Relaxed structures from a DFT study of these cases:
- an O vacancy with added H near the interface of amorphous ZrO2 on amorphous Al2O3
- an O vacancy near the interface of amorphous ZrO2 on amorphous Al2O3

They can include metastable forms and reference structures, such as a clean host or a free molecule. Learned potentials proposed many of the starting structures, and made any amorphous part.

A periodic cell (Al52HO157Zr40, net moment 1 μB), relaxed in HSE06:
250
Lattice="11 0 0 0 11 0 0 0 23.5601" pbc="T T T"
Al 3.531 7.079 0.023
O 0.723 4.503 0.156
Zr 0.033 6.549 0.213
Zr 1.103 9.468 0.4
Zr 4.637 2.21 0.455
O 9.611 3.066 0.518
O 7.066 7.212 0.496
O 2.294 0.14 0.562
O 3.854 5.354 0.558
Zr 8.125 1.766 0.79
O 9.979 8.217 1.042
Zr 7.998 8.872 1.031
Zr 4.449 9.984 1.09
O 8.539 10.916 1.388
O 1.409 7.618 1.481
O 4.354 7.715 1.493
O 7.429 4.962 1.613
O 0.856 1.941 1.663
O 6.275 9.772 1.757
O 4.331 1.011 2.011
O 5.005 3.607 2.047
Zr 5.38 5.713 1.976
O 10.203 5.783 2.115
Zr 10.998 3.796 2.182
O 0.614 9.931 2.332
O 6.947 1.599 2.566
O 3.201 9.806 2.683
Zr 2.032 0.584 2.766
Zr 10.675 8.105 3.017
O 1.605 4.313 3.106
O 8.478 8.948 3.096
Zr 2.971 7.866 3.289
Zr 8.331 5.347 3.406
O 3.933 6.083 3.418
O 6.677 6.689 3.387
Zr 7.434 10.767 3.387
Zr 5.18 2.33 3.631
O 9.498 3.585 3.588
O 1.232 7.086 4.012
O 3.284 1.559 4.121
O 9.034 0.71 4.223
O 6.971 3.942 4.22
O 9.422 6.977 4.358
O 0.966 0.744 4.473
O 6.103 9.615 4.478
Zr 2.694 4.915 4.639
O 4.438 3.866 4.735
Zr 7.503 7.963 4.873
O 10.931 8.997 4.921
Zr 8.35 2.502 5.029
O 3.509 8.388 5.138
O 6.465 1.496 5.173
Zr 10.396 10.83 5.533
O 1.813 3.37 5.675
O 7.565 6.004 5.701
O 8.536 9.614 5.684
Zr 2.33 1.387 5.976
Zr 5.887 4.746 5.995
Zr 0.003 7.156 5.992
O 1.675 5.899 6.171
Zr 4.813 9.464 6.16
O 4.15 0.425 6.329
O 10.028 1.941 6.278
O 10.27 5.212 6.301
O 4.214 5.895 6.483
O 6.527 8.34 6.649
O 7.779 3.51 6.69
O 1.286 10.861 6.774
O 4.933 3.278 7.211
Zr 0.779 4.146 7.248
O 1.147 8.1 7.412
Zr 5.762 1.427 7.471
Zr 8.556 5.302 7.52
O 7.796 0.827 7.647
Zr 7.836 9.716 7.583
O 9.934 10.479 7.598
Zr 2.93 6.905 7.668
O 9.415 7.324 7.67
O 1.605 2.325 7.931
O 5.843 10.367 7.937
O 6.483 5.311 7.963
O 3.799 8.744 7.962
Zr 9.578 1.633 8.251
O 10.057 3.76 8.426
O 1.593 5.483 8.548
Zr 0.752 9.873 8.451
O 4.046 1.03 8.95
Zr 5.162 4.261 9.028
O 6.209 2.445 9.233
O 0.021 0.756 9.52
O 4.135 6.081 9.459
O 8.382 9.281 9.489
Zr 4.332 10.055 9.546
O 8.617 5.605 9.553
O 3.276 3.645 9.742
Zr 2.274 1.794 9.797
O 2.21 10.445 9.786
Zr 9.473 7.46 9.902
O 0.086 8.701 10.028
O 8.98 2.209 10.117
O 5.771 8.529 10.197
O 2.326 7.417 10.333
Zr 2.22 5.33 10.472
Zr 9.619 4.107 10.623
O 0.892 3.77 10.661
O 5.835 10.973 10.713
Zr 5.588 1.913 11.089
O 5.603 4.062 11.07
O 10.61 6.081 11.117
Zr 4.468 7.32 11.126
Zr 7.301 9.642 11.194
Zr 10.193 0.926 11.454
O 3.686 1.638 11.485
O 3.661 9.166 11.463
O 8.447 7.873 11.587
Zr 1.558 8.964 11.571
O 1.284 1.482 11.768
O 8.233 0.362 11.917
O 8.237 4.494 12.131
O 10.198 2.823 12.239
O 3.249 5.918 12.218
O 6.163 6.58 12.213
O 10.952 10.152 12.245
Al 6.519 4.849 12.284
Al 0.905 3.235 12.388
Al 2.719 1.245 12.938
O 6.449 2.105 12.919
Al 10.771 6.3 12.879
O 1.121 7.486 13.031
Al 7.555 7.362 13.103
O 6.969 9.111 13.162
O 0.708 4.832 13.269
O 2.087 10.485 13.408
Al 8.101 1.371 13.493
O 2.209 2.918 13.582
O 9.095 6.336 13.689
O 4.219 0.648 13.85
O 9.839 0.847 13.776
Al 2.714 6.575 13.823
O 6.61 4.626 14.045
Al 0.283 10.729 14.003
Al 8.396 4.589 14.138
O 3.542 8.177 14.116
Al 5.615 1.529 14.391
O 8.644 2.861 14.435
Al 3.553 10.008 14.427
O 7.028 0.465 14.697
O 4.377 5.848 14.661
Al 6.818 9.691 14.829
Al 1.532 4.099 14.899
O 6.744 7.319 14.895
O 0.826 1.196 15.091
Al 10.213 2.165 15.082
Al 4.884 7.519 15.16
Al 5.397 4.604 15.311
O 1.973 5.838 15.329
O 10.611 9.715 15.271
O 5.149 9.478 15.426
O 10.835 3.865 15.546
O 5.232 2.8 15.573
O 8.137 9.174 15.873
O 8.414 5.218 15.978
O 3.024 10.753 15.963
Al 8.141 7.304 16.082
Al 2.158 1.3 16.23
O 2.373 3.142 16.197
O 9.916 7.111 16.348
O 9.572 1.245 16.452
Al 10.948 8.525 16.507
Al 9.24 10.454 16.503
Al 10.248 5.251 16.642
H 1.516 8.175 16.728
O 4.239 7.341 16.832
O 5.827 4.894 17.062
Al 2.342 6.301 17.088
Al 4.304 10.261 17.178
Al 5.497 2.36 17.337
O 5.276 0.682 17.461
O 7.229 2.857 17.55
Al 7.61 4.676 17.505
O 0.692 5.716 17.616
Al 8.499 1.673 17.743
O 7.311 7.114 17.674
O 10.331 9.731 17.727
O 7.988 0.003 17.8
O 2.456 1.471 17.94
Al 2.535 3.314 17.986
Al 5.562 7.57 17.989
O 9.592 4.41 18.127
O 3.177 5.078 18.076
O 5.51 9.296 18.176
O 2.929 9.957 18.398
O 4.405 3.098 18.584
Al 4.874 4.914 18.642
Al 2.19 8.472 18.908
Al 6.847 10.228 18.854
O 1.117 3.533 19.106
O 9.149 2.042 19.305
Al 0.124 5.067 19.251
O 7.586 5.101 19.254
O 5.232 6.542 19.349
Al 2.637 0.441 19.446
Al 8.008 6.949 19.44
Al 10.682 10.32 19.365
O 7.657 8.846 19.647
O 9.728 6.807 19.705
O 0.64 8.878 19.713
O 0.827 0.581 19.753
Al 8.792 3.82 19.768
O 6.671 0.397 20.26
O 1.097 6.172 20.317
O 2.698 1.989 20.44
Al 0.939 2.286 20.368
O 2.972 7.934 20.37
O 5.289 4.396 20.451
O 9.445 10.741 20.542
Al 3.918 3.195 20.628
Al 0 7.525 20.636
Al 8.249 1.24 20.677
O 10.223 4.189 20.755
O 3.721 10.636 20.765
O 7.773 2.982 20.987
Al 5.739 6.04 21.142
Al 2.674 6.296 21.115
O 7.238 6.975 21.122
Al 5.255 0.283 21.449
O 2.956 4.516 21.423
Al 7.229 8.707 21.353
Al 3.947 8.925 21.444
O 5.019 2.199 21.619
O 5.65 9.373 21.679
Al 6.356 3.42 21.829
O 4.391 6.908 21.966
O 0.444 2.394 22.101
O 0.103 8.057 22.334
Al 9.504 10.601 22.298
O 8.457 1 22.459
O 6.451 5.033 22.527
Al 10.343 3.842 22.567
O 8.363 9.279 22.574
O 2.026 6.382 22.824
O 9.416 5.492 22.97
O 3.166 8.891 23.127
O 0.032 10.919 23.067
O 5.058 0.32 23.236
Al 2.505 4.532 23.195
Al 1.257 1.529 23.494
O 6.561 2.672 23.497
O 2.768 2.759 23.483
Al 7.741 5.671 23.539

A periodic cell (Al52HO157Zr40, charge -1), relaxed in HSE06:
250
Lattice="11 0 0 0 11 0 0 0 23.5601" pbc="T T T"
Al 3.546 7.071 0.004
O 0.719 4.495 0.156
Zr 0.032 6.536 0.222
Zr 1.112 9.459 0.385
O 2.301 0.136 0.55
Zr 4.636 2.213 0.452
O 9.607 3.06 0.525
O 7.035 7.207 0.504
O 3.863 5.348 0.555
Zr 8.12 1.759 0.777
Zr 7.986 8.863 1.046
O 9.945 8.18 1.066
Zr 4.442 9.981 1.072
O 8.519 10.909 1.397
O 1.388 7.62 1.495
O 4.346 7.712 1.486
O 7.43 4.968 1.611
O 0.855 1.93 1.659
O 6.258 9.763 1.768
O 4.32 1.015 2.009
O 5.008 3.612 2.046
Zr 5.388 5.719 1.967
O 10.205 5.757 2.126
Zr 10.991 3.783 2.183
O 0.61 9.932 2.319
O 6.939 1.608 2.557
O 3.196 9.805 2.669
Zr 2.034 0.582 2.761
Zr 10.686 8.108 3.018
O 1.605 4.303 3.102
O 8.47 8.96 3.11
Zr 2.979 7.867 3.286
Zr 8.335 5.35 3.405
O 3.939 6.086 3.42
O 6.684 6.696 3.387
Zr 7.421 10.779 3.379
Zr 5.176 2.342 3.632
O 9.492 3.577 3.591
O 1.247 7.074 4.016
O 3.285 1.557 4.124
O 9.024 0.704 4.229
O 6.967 3.948 4.222
O 9.431 6.982 4.355
O 0.964 0.747 4.464
O 6.112 9.628 4.493
Zr 2.681 4.926 4.631
O 4.429 3.878 4.739
Zr 7.512 7.972 4.876
O 10.95 8.999 4.918
Zr 8.344 2.5 5.031
O 3.522 8.411 5.125
O 6.461 1.501 5.163
Zr 10.396 10.831 5.537
O 1.81 3.38 5.675
O 7.576 6.009 5.696
O 8.558 9.599 5.703
Zr 2.325 1.394 5.974
Zr 5.887 4.76 5.997
Zr 0.014 7.165 6.005
O 1.691 5.909 6.186
Zr 4.817 9.476 6.169
O 10.028 1.937 6.273
O 10.29 5.214 6.297
O 4.141 0.438 6.355
O 4.231 5.918 6.506
O 7.792 3.518 6.688
O 6.532 8.349 6.655
O 1.278 10.868 6.765
O 4.95 3.298 7.216
Zr 0.798 4.158 7.263
O 1.161 8.113 7.417
Zr 5.759 1.444 7.502
Zr 8.571 5.308 7.512
O 7.796 0.839 7.647
Zr 7.838 9.729 7.589
O 9.936 10.492 7.608
Zr 2.939 6.916 7.694
O 9.444 7.321 7.662
O 1.623 2.329 7.93
O 5.848 10.376 7.945
O 6.5 5.331 7.954
O 3.807 8.757 7.966
Zr 9.584 1.641 8.25
O 10.071 3.767 8.425
Zr 0.761 9.891 8.461
O 1.603 5.495 8.566
O 4.096 1.065 8.992
Zr 5.182 4.293 9.037
O 6.237 2.48 9.239
O 0.028 0.773 9.519
O 8.621 5.618 9.542
O 4.152 6.102 9.489
O 8.378 9.271 9.487
Zr 4.34 10.07 9.558
O 3.303 3.655 9.724
Zr 2.265 1.815 9.818
O 2.226 10.492 9.752
Zr 9.486 7.462 9.905
O 0.098 8.708 10.028
O 8.983 2.214 10.111
O 5.763 8.542 10.223
O 2.338 7.424 10.352
Zr 2.248 5.329 10.491
Zr 9.611 4.116 10.625
O 0.944 3.743 10.657
O 5.846 10.984 10.727
Zr 5.557 1.926 11.076
O 5.589 4.076 11.079
O 10.62 6.065 11.11
Zr 4.453 7.351 11.177
Zr 7.308 9.645 11.206
Zr 10.189 0.944 11.459
O 3.659 1.655 11.498
O 3.646 9.207 11.454
O 8.467 7.873 11.589
Zr 1.546 8.962 11.608
O 1.271 1.472 11.786
O 8.235 0.367 11.911
O 8.221 4.492 12.103
O 10.203 2.857 12.22
O 3.249 5.912 12.235
O 6.173 6.596 12.22
O 10.939 10.156 12.237
Al 6.511 4.861 12.29
Al 0.914 3.238 12.396
O 6.426 2.1 12.904
Al 10.787 6.289 12.878
Al 2.705 1.235 12.959
O 1.119 7.491 13.014
Al 7.58 7.362 13.113
O 7.009 9.121 13.171
O 0.731 4.834 13.263
O 2.072 10.468 13.422
Al 8.088 1.385 13.482
O 2.198 2.903 13.601
O 9.852 0.893 13.733
O 9.114 6.31 13.67
O 4.208 0.642 13.847
Al 2.746 6.558 13.879
O 6.61 4.624 14.044
Al 0.257 10.732 14.006
O 3.606 8.165 14.055
Al 8.392 4.594 14.151
Al 5.601 1.527 14.391
O 8.63 2.864 14.423
Al 3.554 9.994 14.444
O 4.394 5.851 14.647
O 7.032 0.481 14.688
Al 6.83 9.713 14.838
Al 1.53 4.1 14.922
O 6.799 7.307 14.875
O 0.811 1.171 15.112
Al 10.202 2.161 15.081
Al 4.943 7.524 15.142
O 10.466 9.752 15.222
Al 5.398 4.609 15.319
O 1.98 5.813 15.361
O 5.161 9.499 15.394
O 10.815 3.854 15.522
O 5.224 2.806 15.565
H 1.492 8.255 15.804
O 8.086 9.181 15.944
O 8.4 5.211 15.977
O 3.033 10.755 15.974
Al 8.164 7.323 16.106
O 2.353 3.123 16.207
Al 2.147 1.285 16.251
O 9.937 7.115 16.327
O 9.543 1.242 16.44
Al 0.044 8.523 16.374
Al 9.263 10.429 16.521
Al 10.204 5.224 16.633
O 4.42 7.366 16.802
O 5.824 4.865 17.074
Al 2.19 6.375 17.19
Al 4.303 10.257 17.207
Al 5.478 2.378 17.34
O 5.264 0.7 17.439
Al 7.61 4.669 17.533
O 7.213 2.841 17.577
O 0.614 5.597 17.627
O 7.363 7.087 17.703
O 10.438 9.716 17.683
Al 8.5 1.671 17.753
O 8.044 10.985 17.858
O 2.427 1.475 17.961
Al 2.494 3.332 17.99
Al 5.629 7.597 18.004
O 9.506 4.364 18.11
O 3.13 5.097 18.082
O 5.542 9.324 18.207
O 2.937 9.953 18.421
O 4.37 3.111 18.59
Al 4.828 4.945 18.62
Al 2.154 8.409 18.821
Al 6.889 10.211 18.888
O 1.086 3.524 19.138
O 9.151 2.03 19.321
Al 0.081 5.059 19.285
O 7.569 5.094 19.299
O 5.256 6.551 19.352
Al 10.694 10.295 19.353
Al 2.622 0.421 19.452
Al 8.024 6.918 19.473
O 9.744 6.77 19.724
O 7.668 8.813 19.676
O 0.813 0.573 19.765
Al 8.76 3.793 19.775
O 0.646 8.898 19.791
O 6.676 0.377 20.282
O 2.951 7.918 20.349
Al 0.935 2.263 20.375
O 5.276 4.393 20.446
O 1.071 6.138 20.361
O 2.689 1.972 20.458
O 9.44 10.718 20.533
Al 3.908 3.188 20.604
Al 0.012 7.525 20.648
Al 8.254 1.221 20.681
O 10.178 4.18 20.769
O 3.713 10.633 20.784
O 7.748 2.95 20.99
Al 5.74 6.029 21.125
Al 2.666 6.292 21.102
O 7.251 6.957 21.163
O 2.954 4.509 21.423
Al 7.217 8.688 21.377
Al 3.927 8.912 21.41
Al 5.247 0.273 21.452
O 5.003 2.194 21.619
O 5.635 9.356 21.687
Al 6.334 3.416 21.816
O 4.391 6.899 21.954
O 0.435 2.389 22.108
Al 9.512 10.577 22.285
O 0.095 8.05 22.364
O 8.477 0.984 22.462
O 6.438 5.021 22.528
Al 10.334 3.837 22.569
O 8.356 9.271 22.591
O 2.031 6.378 22.833
O 9.409 5.489 22.983
O 3.161 8.883 23.119
O 0.032 10.905 23.067
O 5.076 0.323 23.242
Al 2.506 4.532 23.187
Al 1.262 1.528 23.489
O 6.559 2.667 23.49
O 2.764 2.759 23.491
Al 7.728 5.677 23.526

A periodic cell (Al52O158Zr40), relaxed in r2SCAN:
250
Lattice="11 0 0 0 11 0 0 0 23.5601" pbc="T T T"
O 0.658 4.439 0.101
Al 7.77 5.623 0.103
Zr 0.008 6.481 0.211
Al 3.201 7.117 0.165
Zr 0.985 9.434 0.285
Zr 4.496 2.182 0.389
O 9.556 3.006 0.444
O 2.224 0.117 0.603
O 3.672 5.346 0.577
O 7.054 7.155 0.587
Zr 8.035 1.735 0.757
O 8.752 10.871 0.886
O 9.962 8.233 1
Zr 7.915 8.916 0.966
Zr 4.364 9.993 1.045
O 1.582 7.513 1.306
O 4.276 7.761 1.531
O 0.753 1.9 1.675
O 7.406 4.869 1.678
O 6.266 9.903 1.681
Zr 5.308 5.722 1.889
O 4.295 0.987 1.975
O 4.925 3.619 2.063
O 10.132 5.769 2.104
Zr 10.929 3.761 2.155
O 0.614 9.853 2.308
O 6.942 1.485 2.506
Zr 1.988 0.554 2.771
O 3.223 9.815 2.777
O 1.578 4.284 3.016
Zr 10.495 8.213 2.968
O 8.408 9.015 3.045
Zr 2.945 7.882 3.321
O 3.892 6.07 3.408
O 6.598 6.667 3.379
Zr 8.264 5.323 3.453
Zr 5.179 2.285 3.567
O 9.48 3.592 3.634
Zr 7.299 10.748 3.616
O 1.098 7.206 3.894
O 9.054 0.736 4.102
O 3.263 1.536 4.103
O 6.909 3.862 4.252
O 9.326 7.005 4.351
O 5.884 9.478 4.436
O 0.932 0.758 4.47
Zr 2.721 4.768 4.55
O 4.411 3.715 4.815
Zr 7.369 7.915 4.88
O 10.769 9.07 4.881
O 6.529 1.304 5.006
Zr 8.324 2.47 5.027
O 3.358 8.253 5.351
Zr 10.332 10.902 5.507
O 1.69 3.347 5.64
O 8.277 9.773 5.592
O 7.507 5.961 5.687
Zr 0.042 7.182 5.769
O 1.67 5.89 5.949
Zr 2.337 1.41 5.995
Zr 5.849 4.641 6.066
Zr 4.757 9.491 6.232
O 9.983 1.942 6.261
O 4.176 0.461 6.363
O 10.247 5.419 6.443
O 4.223 5.836 6.409
O 6.419 8.288 6.649
O 7.818 3.509 6.735
O 1.303 10.881 6.762
O 4.981 3.235 7.345
Zr 0.804 4.215 7.269
Zr 2.9 7.014 7.326
O 1.009 8.095 7.293
O 9.884 10.459 7.539
Zr 8.481 5.365 7.556
Zr 7.832 9.59 7.633
O 7.718 0.826 7.719
Zr 5.692 1.374 7.768
O 8.926 7.613 7.792
O 1.634 2.401 7.958
O 6.435 5.312 8.006
O 3.688 8.765 7.998
O 5.808 10.259 8.037
Zr 9.482 1.683 8.251
O 10.11 3.818 8.436
O 1.775 5.582 8.433
Zr 0.7 9.892 8.418
O 3.95 0.944 8.973
Zr 5.212 4.281 9.243
O 10.967 0.785 9.473
O 6.119 2.403 9.49
O 8.597 5.651 9.561
O 8.392 9.57 9.639
O 3.285 3.645 9.743
Zr 4.269 10.003 9.67
Zr 2.254 1.78 9.841
O 4.327 6.052 9.872
Zr 9.354 7.588 9.934
O 0.095 8.68 9.935
O 2.123 10.428 9.858
O 8.922 2.311 10.082
Zr 2.353 5.383 10.45
O 5.681 8.543 10.406
O 2.423 7.484 10.522
Zr 9.67 4.237 10.635
O 5.746 0.033 10.813
O 0.837 4.021 10.837
O 10.516 6.325 11.148
O 5.731 4.075 11.305
Zr 7.26 9.761 11.321
Zr 10.111 0.964 11.405
O 3.614 1.749 11.537
Zr 5.587 1.942 11.455
Zr 4.408 7.417 11.498
O 8.256 7.872 11.552
Zr 1.507 8.979 11.55
O 3.622 9.383 11.635
O 1.182 1.558 11.768
O 8.184 0.525 12.039
O 10.062 2.802 12.171
O 8.38 4.787 12.19
O 10.735 9.983 12.177
O 3.071 5.699 12.321
Al 6.656 4.999 12.424
Al 0.662 3.451 12.533
O 6.134 6.699 12.5
Al 10.628 6.531 12.923
Al 2.594 1.389 12.982
O 1.118 7.454 13.153
Al 7.597 7.549 13.223
O 6.422 2.075 13.256
O 7.199 9.266 13.301
O 1.946 10.538 13.311
O 10.731 4.839 13.413
O 2.071 3.113 13.561
Al 8.108 1.37 13.691
O 3.569 8.041 13.736
O 10.039 0.841 13.831
Al 0.172 10.484 13.822
O 4.068 0.78 13.892
Al 2.691 6.371 13.927
O 9.17 7.02 13.945
Al 8.829 4.544 14.047
O 6.95 4.775 14.145
Al 3.56 9.982 14.07
O 8.836 2.832 14.491
O 4.438 5.926 14.642
Al 5.526 1.386 14.788
O 7.168 0.442 14.915
Al 4.888 7.661 14.887
O 5.18 9.578 14.859
O 6.723 7.562 15.131
Al 7.019 9.634 15.117
Al 10.381 2.126 15.172
Al 5.581 4.751 15.214
O 1.238 1.578 15.313
Al 1.74 3.414 15.303
O 2.059 5.375 15.334
O 5.151 3.067 15.494
O 0.203 10.14 15.534
O 8.707 9.17 15.693
O 0.043 3.7 15.79
O 8.934 5.327 15.798
O 3.014 10.124 15.774
Al 8.962 7.354 15.884
Al 1.611 0.054 16.175
O 9.794 1.26 16.546
O 5.166 0.856 16.642
O 4.459 7.819 16.614
Al 9.562 10.46 16.58
Al 10.547 5.189 16.72
O 10.568 7.157 16.737
Al 4.622 10.022 16.67
O 6.072 5.35 16.821
O 2.626 3.403 16.89
Al 6.252 7.479 17.046
O 6.379 9.372 17.042
Al 2.474 5.201 17.085
Al 5.534 2.534 17.178
O 7.307 3.002 17.162
Al 7.847 4.915 17.283
O 7.956 6.992 17.437
Al 8.487 1.759 17.595
O 8.113 0.063 17.751
O 2.158 0.601 17.765
O 0.924 5.293 17.855
O 10.522 9.905 17.914
Al 0.339 8.288 17.95
O 2.055 8.663 18.112
Al 2.151 2.311 18.18
O 9.549 4.52 18.157
O 3.594 5.873 18.223
Al 3.752 7.806 18.382
O 4.243 9.71 18.411
O 4.849 3.399 18.569
Al 6.881 10.184 18.6
Al 5.366 5.237 18.657
O 5.714 7.087 18.743
O 7.27 5.045 19.028
O 0.708 2.903 19.078
Al 2.628 10.335 19.087
O 8.829 2.183 19.226
Al 0.076 4.6 19.327
Al 7.639 6.979 19.36
O 7.565 8.885 19.557
Al 8.559 3.932 19.746
O 0.035 8.537 19.743
Al 10.573 10.232 19.656
O 2.859 2.124 19.832
O 1.056 0.114 20.006
O 6.468 0.411 20.023
O 9.218 6.588 19.989
O 3.241 7.624 20.219
Al 4.029 3.386 20.305
O 0.787 5.965 20.317
Al 1.142 1.835 20.459
O 5.146 4.887 20.501
Al 8.03 1.31 20.572
Al 10.589 7.228 20.744
O 3.496 10.415 20.731
O 9.347 10.938 20.657
O 10.04 4.069 20.766
Al 2.418 6.173 20.898
O 7.57 3.108 20.975
O 6.954 7.039 21.118
Al 5.058 0.202 21.262
O 2.832 4.444 21.267
Al 7.129 8.764 21.258
O 4.888 2.377 21.527
Al 3.9 8.746 21.491
Al 5.608 6.142 21.646
O 5.569 9.435 21.64
O 0.506 2.305 22.045
Al 6.257 3.443 21.958
O 4.412 7.141 22.348
O 0.014 7.943 22.349
O 8.1 1.082 22.366
Al 10.302 3.764 22.504
O 8.281 9.238 22.486
Al 9.258 10.745 22.494
O 1.946 6.305 22.649
O 6.348 5.017 22.782
O 9.369 5.455 22.958
O 10.971 10.946 23.002
O 4.812 0.342 23.084
Al 2.428 4.503 23.072
O 2.963 8.928 23.114
Al 1.163 1.465 23.521
O 2.649 2.738 23.451
O 6.418 2.661 23.554
